DFT results

Calculations on Br substituting for Te in WVS2Te2 (space group P-6m2) (1 in 8) with PBE+D3(BJ) yield a lattice parameter a of 3.268 Å, a c lattice constant of 13.06 Å, a doped-site bond distance d_avg, averaged over the 3 nearest neighbours of 2.519 Å and a relative variation of the volume per atom of -0.074 %.